First-principles data

compound  space group  system  functional  EA [eV]  measured
beta-Ni(OH)<sub>2</sub>  -  (01-13) facet, top layer 0.5 H (out of NiH<sub>2</sub>), then half a layer of O, Ni<sub>0.5</sub>H<sub>0.5</sub> (out of NiH<sub>2</sub>), half a layer of O, half a layer of O, Ni<sub>0.5</sub>H<sub>1.5</sub> (out of NiH<sub>2</sub>), half a layer of O, O, NiH<sub>1.5</sub> (out of NiH<sub>2</sub>) and O, from the bulk band edges  HSE06  0.2  -
Pb3O4  Pbam  (100) surface, ending in 2 O over 3 Pb, from the bulk band edges  r2SCAN  4.8  -
cubic NaSbF<sub>6</sub>  Fm-3m  (110) facet, top layer 2 F, then NaSbF<sub>2</sub>, from the bulk band edges  HSE06  4.0  -
monoclinic BaGa<sub>2</sub>Si<sub>2</sub>O<sub>8</sub>  C2/c  (11-1) facet, top layer GaSi, then 2 O, from the bulk band edges  HSE06  2.0  -
orthorhombic Ir<sub>2</sub>S<sub>3</sub>  Pbcn  (100) facet, top layer S, then Ir, from the bulk band edges  HSE06  3.8  -
tetragonal ZnBeSi<sub>2</sub>N<sub>4</sub>  I-4  (110) facet, top layer ZnSiN<sub>2</sub>, then N, from the bulk band edges  r2SCAN  2.1  -
keatite SiO<sub>2</sub>  -  (001) facet, top layer half a layer of O, then half a layer of O, O, 3 Si, O, 2 O, 2 O, O, 3 Si, O, 2 O, 2 O, O, 3 Si, O and 2 O, from the bulk band edges  HSE06  3.4  SiO2 (amorphous): electron affinity 0.9 eV (300 K, approximate)
YWO4  Cmmm  (111) surface, ending in O over O and YW, from the bulk band edges  r2SCAN+U  3.3  -
monoclinic As<sub>2</sub>Se<sub>3</sub>  C2/m  (001) facet, top layer As, then Se, from the bulk band edges  HSE06  4.0  -
rhombohedral GeAs<sub>2</sub>Se<sub>4</sub>  R-3m  (0001) facet, top layer Se, then As, from the bulk band edges  r2SCAN+rVV10  4.5  -
zircon-type ScAsO<sub>4</sub>  -  (101) facet, top layer Sc, then 2 O, from the bulk band edges  r2SCAN  2.2  -
rhombohedral ordered Mg<sub>0.5</sub>Hg<sub>0.5</sub>Se<sub>0.5</sub>S<sub>0.5</sub>  R3m  (11-20) facet, top layer MgHgSeS, then MgHgSeS, from the bulk band edges  r2SCAN+rVV10  4.7  -